anatase (titanium dioxide), Cr<sub>Ti</sub>, Q = +1, S = 1/2, point group ~Cs by PBEsol on HSE06 geometries → integrated spin density summed over all Cr sites 1.00 electrons, integrated spin density summed over all O sites -0.05 electrons, integrated spin density summed over all Ti sites 0.05 electrons
HfZrO<sub>4</sub> (HZO) in Pc, Cr<sub>Hf</sub>, polar orthorhombic, Hf–Zr ordered on alternate (001) planes, defect charge 0, spin 1, roughly C1-symmetric by DD-PBE0 on HSE06 geometries → integrated spin density summed over all Cr sites 2.05 electrons, integrated spin density summed over all Hf sites 0.01 electrons, integrated spin density summed over all O sites -0.07 electrons, integrated spin density summed over all Zr sites 0.02 electrons